Computed values

Calculations on a neutral missing Al atom (v<sub>Al</sub>) (site 3 of 3) in CuAl<sub>5</sub> [Cmmm, no. 65] (36-atom cell, Al-rich) with DFT (PBEsol) yield a defect formation enthalpy ΔH<sub>f</sub> of 0.80 eV.

With PET-OMat-S (machine-learned potential), we obtain for a neutral Ti-on-Ta antisite in TiTaSi4 [F222] (36-atom cell, from the pure elements) a defect formation enthalpy ΔH<sub>f</sub> of -0.22 eV.

With r2SCAN meta-GGA, we obtain for a neutral interstitial H atom (H<sub>i</sub>) in Ga<sub>2</sub>AlN<sub>3</sub> [P6<sub>3</sub>mc, no. 186] (48-atom cell, from the pure elements) (remark: doubtful: it includes the strain energy of another functional's geometry) a defect formation enthalpy ΔH<sub>f</sub> of 3.40 eV.

Calculations on a neutral missing Ti atom (v<sub>Ti</sub>) in TiN (32-atom cell, N-rich) with PET-MAD-S 1.6 (machine-learned potential) yield a defect formation enthalpy ΔH<sub>f</sub> of -0.73 eV.